Calculated properties

crystal & symmetry & system & functional & energy relative to the unstrained cell [meV/atom] & mean in-plane stress, positive in tension [GPa] \\
\hline
RhCo3Si4 & No. 146 & biaxial ε_∥ = +2.4%, (0001) plane & PBE & 14.42 & 8.263 \\